Calculated properties

| Crystal | System | Theory | Remark | Conductivity effective mass along c (pristine host, rigid-band model, same electron density) [m_0] | Optical effective mass perpendicular to the c axis (undoped host, rigid bands, same electron concentration) [m_0] |
|---|---|---|---|---|---|
| Ce_Zn-doped Zn2SnO4 (P4122) at 6.25% site fraction, 1.5×10²¹ Ce/cm³ | uncharged dopants in a regular array, each next to 4 oxygen atoms, r2SCAN lattice as before doping, point symmetry 2 at the dopant, SOC ignored | HSE06 on r²SCAN geometries | this method missed its lab check | 0.449 | 0.457 |